Calculated properties

According to RPBE on rescaled r²SCAN geometries, Cᵢ diffusion in RuO₂ (ruthenium(IV) oxide) in P4₂/mnm (remark: not checked against measurements; run without spin, though r2SCAN would give the crystal moments; one hop wasn't confirmed by a DFT saddle, so a barrier may be higher) has an activation energy for migration along [001] neglecting zero-point energy of 0.86 eV and an activation energy for migration parallel to [001] including r2SCAN zero-point energy of 0.83 eV.
At the r²SCAN level, H migration by the interstitial mechanism in TaSi2 in P6222 (remark: not checked against measurements) shows an activation energy for migration along [001] neglecting zero-point energy of 0.42 eV and a ZPE-corrected diffusion barrier along [001] of 0.41 eV.
According to r²SCAN, Arᵢ diffusion in Ti₂N (dititanium nitride) in P4₂/mnm (remark: not checked against measurements; in at least one functional the barrier is too small to resolve) has an activation energy for migration along [001] neglecting zero-point energy of 0.03 eV and a ZPE-corrected diffusion barrier along [001] of 0.02 eV.
According to r²SCAN+rVV10 on rescaled r²SCAN geometries, Sᵢ diffusion in IrO₂ (iridium dioxide) in P4₂/mnm (stable configuration: substitutional S on the O sublattice plus the ejected O atom) (remark: not checked against measurements) has an activation energy for migration along [001] neglecting zero-point energy of 1.37 eV and an activation energy for migration parallel to [001] including r2SCAN zero-point energy of 1.31 eV.